Calculated properties

We ran r2SCAN meta-GGA on CaS2O6 (space group P21/c, #14) and found that its density is 2.27 g/cm³, its energy above competing phases is 39 meV/atom and its cohesive energy is 4.70 eV/atom.